Calculated properties

Within r²SCAN with semicore states, the 105 O atoms in amorphous In-Ga-Zn oxide (In:Ga:Zn = 10:1:1) (defect-free, quenched sample 5) (remark: such values missed their lab check; a learned potential made the glass) is found to have a mean size of the quadrupole coupling C_Q of ¹⁷O (over all) of 3.31 MHz, a mean size of the quadrupole coupling C_Q of ¹⁷O (over the 40 bonded to 3 metals) of 4.48 MHz and a mean size of the quadrupole coupling C_Q of ¹⁷O (over the 64 bonded to 4 metals) of 2.59 MHz.

the gas-phase formation of Sc(CH3O)3 and HCl from Sc(CH3O)2Cl and CH3OH by protonolysis was studied in ωB97X-D3(BJ), where its Sc-Cl distance (reacting bond in the first reactant) equals 2.33 Å, its Sc-Cl Mayer bond order (reacting bond in the first reactant) equals 0.94, its Hirshfeld charge on the Sc in the first reactant equals 0.79 e, its H-O distance (reacting bond in the second reactant) equals 0.96 Å and its H-O Mayer bond order (reacting bond in the second reactant) equals 0.98.

An interstitial Mo atom in quartz-type GeO2 (minimum-energy geometry along the jump path) was studied in r2SCAN (remark: a rival form or path lies close; the supercell may bias an open shell's anisotropy; not checked against measurements), where its lowest principal value of the elastic dipole (positive if it expands the crystal) (charge +2, Fermi level at the valence band top) equals 3.1 eV, its middle principal value of the elastic dipole (positive if it expands the crystal) (charge +2, Fermi level at the valence band top) equals 6.2 eV and its highest principal value of the elastic dipole (positive if it expands the crystal) (charge +2, Fermi level at the valence band top) equals 9.5 eV.

Within r²SCAN ΔSCF on r²SCAN+rVV10 geometries, a C atom (in C2H5; bonded to 3 H and C) of the adsorbed product of the step ZnEt2 → ZnEt* + Et* on bare Ag(111) slab (coverage = 0.87/nm2) (remark: not checked against measurements; the product may have lower forms) is found to have a core-level C 1s binding-energy shift (relative to C bonded to 3 H and C in gaseous ZnEt2, after adding the adsorbate-free surface's work function) of -1.80 eV, an initial-state part of the C 1s shift (relative to C bonded to 3 H and C in gaseous ZnEt2, after adding the adsorbate-free surface's work function) of 0.48 eV and a final-state (screening) part of the C 1s shift (relative to C bonded to 3 H and C in gaseous ZnEt2, after adding the adsorbate-free surface's work function) of -2.28 eV.

Sc diffusion along the Σ11 (113)[1-10] symmetric tilt grain boundary in fcc Rh was studied in PBEsol (remark: the same calculation in r2SCAN missed its lab check), where its activation energy including any defect formation (along [1-10]) equals 2.65 eV, its activation energy including any defect formation (along [33-2]) equals 3.45 eV, its activation energy in the easiest direction minus the bulk's equals -1.20 eV and its activation energy in the easiest direction minus the bulk's, plus the segregation energy equals -1.47 eV.

Within BEEF-vdW on rev-vdW-DF2 geometries, an ordered monolayer of the phosphonic acid C8H19O3P (R-PO(OH)2 → RPO3H* + ½ H2, R = octyl) on pristine (110) face of NiAl (coverage 3.46 molecules nm⁻², 2 per surface cell) (remark: this kind of calculation missed its lab check; such changes were mostly too negative) is found to have a change in work function on coating of -1.61 eV.

Within HSE06+D3(BJ)//r²SCAN+rVV10, a single Si adatom on monolayer 1T-ZrS2 (remark: not checked against measurements; the program warned about an electronic state; may depend on the cell and k-mesh) is found to have an adsorption energy from the free atom (negative if bound) of -2.755 eV.

Within LAK on r²SCAN geometries, a Zn atom (bonded to 4 O; 3.80 Å from the defect) at an O vacancy holding one H (charge -1; as H on metal; the missing O was bonded to 3 In; nearest metals In at 2.1 Å, In at 2.6 Å, In at 2.6 Å, Ga at 2.6 Å and Ga at 3.1 Å) in amorphous indium gallium zinc oxide with an atomic ratio of In:Ga:Zn = 2:1:3 (remark: such values missed their lab check; a learned potential made the glass; the structure isn't a minimum in HSE06; it may ionize in a larger cell; metals trap two of the electrons, and in HSE06 such forms are almost never as stable as charge +1) is found to have a quadrupole coupling C_Q of ⁶⁷Zn of -18.0 MHz.

Within r²SCAN+rVV10, the band of the symmetric C-H stretch of CH3 bonded to C (2 modes per cell) at the reacting site before the step N-Hf(NH2)(NEtMe)2* + NH3 → N-Hf(NH2)2(NEtMe)* + HNEtMe (earlier: Hf(NEtMe)4 binds at N-H and loses NEtMe as HNEtMe, then NH3 replaces the grafted group's NEtMe with NH2, releasing HNEtMe) on β-Si3N4(0001) with NH2 and NH coverages of 6.0 and 6.0 nm⁻² (1.5 nm² supercell) (remark: such values missed their lab check in r2SCAN+rVV10) is found to have a harmonic wavenumber (intensity-weighted mean) of 3002 cm-1, an anharmonic wavenumber (Morse estimate) of 2873 cm-1 and a harmonic wavenumber with D in place of H of 2157 cm-1.

Sn on the Hf site paired with Lu on the Hf site in monoclinic HfO2 (P2_1/c) (charge 0, spin 1/2, about C1 symmetry, nucleus: Hf with 7 O at 2.03 to 2.21 Å, 2.21 Å from the atom with the most spin) was studied in HSE06 (remark: the isotropic part lacks core polarization), where its principal ¹⁷⁷Hf hyperfine value (smallest in size) equals -9.10 MHz, its principal ¹⁷⁷Hf hyperfine value (middle in size) equals -9.68 MHz and its principal ¹⁷⁷Hf hyperfine value (largest in size) equals -10.8 MHz.

gaseous Ta(tBu)Cl4 (name: (tert-butyl)tetrachlorotantalum) was studied in binary-encounter-Bethe (BEB) theory on G0W0 levels//ωB97X-D3(BJ) (remark: not checked against measurements), where its total electron-impact ionization cross section at 100 eV equals 28.7 Å², its total electron-impact ionization cross section at 200 eV equals 22.3 Å², its total electron-impact ionization cross section at 500 eV equals 12.8 Å² and its total electron-impact ionization cross section at 1000 eV equals 7.72 Å².

A C atom (in C2CoNO3; bonded to O and Co) of reacted Co(CO)3(NO) (split into C2CoNO3 (on Ir) and CO (on Ir)) on bare Ir(111) slab (coverage = 0.98/nm2) was studied in r²SCAN+rVV10 (remark: other products may be lower), where its bond length C-O equals 1.14 Å, its bond length C-Co equals 1.75 Å and its height above the adsorbate-free surface's top heavy atom equals 3.6 Å.

a single Zn adatom on monolayer WS2 was studied in transition-state theory on PBEsol with r²SCAN+rVV10's prefactor (remark: the same calculation in r2SCAN+rVV10 missed its lab check on barriers; only a scale, as the barrier is under 3 kT), where its rate per path of hopping in the easiest direction (25 °C) equals 2.2e+11 s⁻¹, its rate per path of hopping in the easiest direction (100 °C) equals 2.8e+11 s⁻¹, its rate per path of hopping in the easiest direction (250 °C) equals 3.5e+11 s⁻¹ and its rate per path of hopping in the easiest direction (400 °C) equals 3.9e+11 s⁻¹.

rock salt-type ZnO:Na,Al (4.17% Na, 4.17% Al, relative to all cations) (relaxed lattice parameters and positions (zero stress), one Zn44Na2Al2O48 SQS, no configurational averaging) was studied in r²SCAN+rVV10 (remark: not checked against measurements), where its lattice constant a equals 4.253 Å.

Within ωB97M-V/C-PCM//B3LYP-D4, the two-HF pathway for W–O cleavage in the WO2(OH)-OWO2OH model of WO3 in aqueous solution (pathway with the new ligand coordinating to the metal first, 3 additional explicit waters, preformed etchant complex at 1 mol/L) (remark: this method missed its lab check; includes the metal's uptake of water; the metal may hold too few waters; forms with a further bridge, which can be much lower, were left out) is found to have a Gibbs energy of the reactant complex relative to the separated reactants (25 °C) of -31.9 kJ/mol, a Gibbs energy of the first transition state relative to the separated reactants (W-F forms and H transfer, 25 °C) of -40.0 kJ/mol, a Gibbs energy of the first intermediate relative to the separated reactants (with the bond whole and a new group other than water on the metal, 25 °C) of -99.8 kJ/mol, a Gibbs energy of the second transition state relative to the separated reactants (H transfer, 25 °C) of -50.7 kJ/mol, a Gibbs energy of the second intermediate relative to the separated reactants (with the bond whole and a new group other than water on the metal, 25 °C) of -60.4 kJ/mol and a Gibbs energy of the third transition state relative to the separated reactants (W-O breaks, 25 °C) of -34.7 kJ/mol.

Within binary-encounter-Bethe (BEB) theory on Hartree-Fock orbitals with an ωB97M-V threshold, gaseous SeO(OH) (name: hydroxooxoselenium) (remark: this method missed its lab check) is found to have a peak total electron-impact ionization cross section of 6.31 Å².

Within PBEsol, the band of the O-H stretch of hydrogen-bonded OH bonded to Ga and In (the higher in wavenumber of 2 such; one mode per cell) at the reacting site before the step O-H* + O-WF5* → (O)2WF4* + HF (earlier: WF6 binds at O-H and loses F as HF) on a-InGaZnO4 with 6.9 surface OH sites per nm² (1.2 nm² supercell) (remark: one small patch, and a learned potential made the glass) is found to have a mean length of the stretching bonds of 0.985 Å.

Au on Si's site next to interstitial Mn in diamond cubic Si (Fd-3m) (charge +1, spin 3/2, about C3v symmetry, nucleus: Si with 4 Si at 2.35 to 2.37 Å, 6.08 Å from the atom with the most spin, mean of 6 alike) was studied in DD-PBE0 on HSE06 geometries (remark: may be spin-contaminated; sensitive to the k-mesh), where its net spin on the atom (in its Voronoi cell) equals -0.024 electrons.

Ga on Al's site next to Ga on Al's site in α-Al2O3 (R-3c) (charge +1, spin 1/2, about C1 symmetry, nucleus: Al with 6 O at 1.84 to 1.96 Å, 1.91 Å from the atom with the most spin) was studied in HSE06 (remark: the isotropic part lacks core polarization), where its isotropic ²⁷Al hyperfine coupling a equals -15.1 MHz and its axial ²⁷Al hyperfine coupling b (A∥ = a + 2b) equals 0.93 MHz.

the gas-phase formation of Sn(OOH)Cl3 and HCl from SnCl4 and H2O2 by protonolysis was studied in ωB97X-D3(BJ), where its Sn-Cl distance (reacting bond in the first reactant) equals 2.28 Å, its Sn-Cl Mayer bond order (reacting bond in the first reactant) equals 1.04, its Hirshfeld charge on the Sn in the first reactant equals 0.56 e, its H-O distance (reacting bond in the second reactant) equals 0.97 Å and its H-O Mayer bond order (reacting bond in the second reactant) equals 0.98.

Hf on the Si site paired with B on the Si site in α-quartz SiO2 (P3_221) (charge 0, spin 1/2, about C1 symmetry, nucleus: Si with 4 O at 1.60 to 1.61 Å, 4.26 Å from the atom with the most spin) was studied in HSE06 (remark: the isotropic part lacks core polarization), where its principal ²⁹Si hyperfine value (smallest in size) equals -1.02 MHz, its principal ²⁹Si hyperfine value (middle in size) equals -1.32 MHz and its principal ²⁹Si hyperfine value (largest in size) equals -1.86 MHz.

A surface Zn atom (bonded to 3 O, and to Cl of the adsorbate; 1.3 Å below the adsorbate-free surface's top heavy atom) beside intact adsorbed AlCl3 on hydroxylated (0001) slab of wurtzite ZnO (bridging OH: 5.6 nm⁻²) (coverage = 0.92/nm2) was studied in r²SCAN ΔSCF on r²SCAN+rVV10 geometries (remark: its lab check passed, but had no case like this; the slab has an unscreened polarization field; partly dissociated, with a bond stretched by over 18%; the slab's own field lowers the top's lines by roughly 0.2 eV against the substrate's; its calibration, in a metal, may not carry over; at best metastable, as a reacted form is lower; a bond of the surface opens), where its core-level Zn 2p3/2 binding energy (from the vacuum level of the adsorbate-free surface, calibrated to one measured line) equals 1024.61 eV.

Within r²SCAN on HSE06 geometries, Mg on Al's site next to interstitial H in wurtzite AlN (P63mc) (charge +1, spin 1/2, about Cs symmetry, nucleus: N with 3 Al at 1.85 to 1.88 Å and 1 Mg at 1.98 Å, 3.29 Å from the atom with the most spin, mean of 2 alike) is found to have a quadrupole coupling eQVzz/h of ¹⁴N of 0.56 MHz and a net spin on the atom (in its Voronoi cell) of 0.070 electrons.

Within r²SCAN+rVV10, a Pca2_1 ZrO2 (111) slab in vacuum (6 cation layers) (polar axis c, with 1 × (OH⁻ added on the positive face and H⁺ added on the negative face), doped with 1 Si for Zr per 46 Å² cell, dopants in the outermost cation layer at the polarization's negative face) (remark: not checked against measurements; includes a lasting rearrangement of the host; sensitive to the arrangement of H; the k-mesh can miss a band edge) is found to have an ionisation energy (polarization's positive face) of 6.52 eV, an ionisation energy (polarization's negative face) of 6.87 eV, an electron affinity (polarization's positive face) of 2.72 eV, an electron affinity (polarization's negative face) of 3.07 eV and a theoretical band gap (counting any surface states) of 3.8 eV.